First-principles data

Within r2SCAN with HSE06 band edges, Rh(Zr) in hafnium zirconate in P21 (ordered alloy, under the most favorable growth conditions for the defect, Δμ_Rh = -0.32 eV and Δμ_Zr = -8.68 eV relative to the elemental phases) (remark: not checked against measurements) is found to have a formation energy at the VBM for charge state -4 of 16.32 eV and a formation energy with the Fermi level at midgap of 0.88 eV.

Within r2SCAN with HSE06 band edges, Na(Ga) in cubic AlGa3P4 in P-43m (ordered alloy, under the most favorable growth conditions for the defect, Δμ_Na = -0.71 eV and Δμ_Ga = -0.74 eV relative to the elemental phases) (remark: not converged with the cell's size; not checked against measurements) is found to have a formation energy at the VBM for charge state +1 of 3.27 eV.